{"formula": "NbHfF6", "sg": "Fm-3m, #225", "case": "(111) biaxial strain, ε = -0.5%", "xc": "r2SCAN", "lattice constant a [Å]": 8.283, "density [g/cm³]": 4.506, "mean distance to the nearest neighbour [Å]": 2.026, "shortest distance from F to its first shell of neighbours [Å]": 2.012, "longest distance from F to its first shell of neighbours [Å]": 2.130, "strain normal to the (111) plane [%]": 1.058}
{"formula": "C5FeSe5", "sg": "C2/c", "xc": "r2SCAN+rVV10", "lattice constant a [Å]": 13.58, "lattice constant b [Å]": 7.676, "lattice constant c [Å]": 11.34, "density [g/cm³]": 3.136, "mean distance to the nearest neighbour [Å]": 1.692, "β of the conventional cell [°]": 113.7}
{"formula": "InAl4As4Sb", "sg": "R3m", "case": "-0.5% biaxial strain in the (0001) plane", "xc": "HSE06", "lattice constant a [Å]": 4.121, "lattice constant c [Å]": 50.96, "density [g/cm³]": 4.282, "mean distance to the nearest neighbour [Å]": 2.491, "shortest distance from As to its first shell of neighbours [Å]": 2.445, "longest distance from As to its first shell of neighbours [Å]": 2.639}
{"formula": "CuAu2AsO4", "sg": "P1, #1", "xc": "PBEsol", "lattice constant a [Å]": 4.905, "lattice constant b [Å]": 5.385, "density [g/cm³]": 8.558, "mean distance to the nearest neighbour [Å]": 1.836}